trigonal Zn2SSe (#156) (under biaxial strain of +0.75% in the (0001) plane) was studied in DFT (LDA), where its mean atomic volume equals 20.4 Å3/atom.
Within DFT-PBE, orthorhombic Y3In5N8 (yttrium indium nitride) (#35) (under biaxial strain of +2.4% in the (001) plane) is found to have a theoretical min. direct gap of 0.951 eV.
Within DFT-PBEsol, alpha-LiFeO2-type LiInO2 (under uniaxial strain of +2% in the [001] direction) is found to have a lowest q = 0 optical phonon frequency ν_opt (minus sign if imaginary) of 123.4 cm⁻¹.
trigonal SiGe (#156) was studied in DFT-PBEsol, where its c33 equals 188.8 GPa, its c44 equals 43.27 GPa, its ν (Hill average) equals 0.230, its Vickers hardness HV from an empirical formula equals 8.111 GPa, its polycrystalline P-wave velocity equals 6.237 km/s and its vt (polycrystal) equals 3.696 km/s.
monoclinic YSc5GaN7 (yttrium scandium gallium nitride) (#8) was studied in DFT-PBEsol, where its shortest bond length from Ga to its first coordination sphere equals 2.091 Å and its longest Ga–X distance (X = first-shell neighbor) equals 2.195 Å.
Within DFT-PBEsol, InGa3P4 (R3m) (+1.6% biaxial strain in the (11-20) plane) is found to have a hole effective mass mh* harmonically averaged over directions of 0.208 mₑ, a strain-induced change in total energy of 5.441 meV atom⁻¹ and an average in-plane stress (tensile positive) of 2.602 GPa.
Measurements on PdSn (oP8, Pnma) find a = 6.13 Å (on the paper's own axes). Within DFT-PBEsol, MnP-type PdSn (under biaxial strain of +0.5% in the (010) plane) is found to have a lattice constant a of 6.156 Å, a b of 3.909 Å, a unit-cell edge length c of 6.321 Å, a calculated density of 9.831 g cm⁻³, a mean nearest-neighbour distance of 2.660 Å and a shortest bond length from Sn to its first coordination sphere of 2.660 Å.
Within DFT (LDA), ε-MoO3 is found to have an energy per atom referenced to the Pnma structure of 0.01 meV atom⁻¹.
monoclinic HfZrSn2S8 (hafnium zirconium tin sulfide) (#6) (under biaxial strain of -2% in the (001) plane) was studied in PET-OMAD-S+D3(BJ) (machine-learned potential), where its strain-induced change in total energy equals 6.073 meV atom⁻¹ and its average in-plane stress (tensile positive) equals -2.395 GPa.
Within DFT-HSE06, a two-dimensional structure of GeSc2Te4 is found to have an electron affinity χ of 4.16 eV.
tetragonal Pb2HfZrO6 (lead hafnium zirconium oxide) (#123) (pressurized to 4 GPa) was studied in PET-OMat-S (machine-learned potential), where its mean atomic volume equals 14.2 Å3/atom.
cubic intermetallic ReNiBi (#216) was studied in MACE-MPA-0 (machine-learned potential) (remark: without LO-TO splitting), where its highest Γ-point phonon frequency equals 171 cm⁻¹.
In experiments on PbS (Fm-3m), the band gap is 0.4 eV (galena). B1 PbS was studied in GW (G0W0 from PBE), where its theoretical energy band gap equals 0.77 eV.
orthorhombic Dy2Mn4Ni13Si9 (dysprosium manganese nickel silicide) (#69) was studied in DFT-PBE, where its mean atomic volume equals 12.6 Å3/atom.
InB5P2Sb4 (P3m1) was studied in DFT-PBEsol, where its ΔHf equals 0.27 eV per atom.
Within DFT-PBEsol, monoclinic Al3GaO6 (aluminum gallium oxide) (#8) (under biaxial strain of -4.5% in the (010) plane) is found to have a lowest q = 0 optical phonon frequency ν_opt (minus sign if imaginary) of 154.3 cm⁻¹.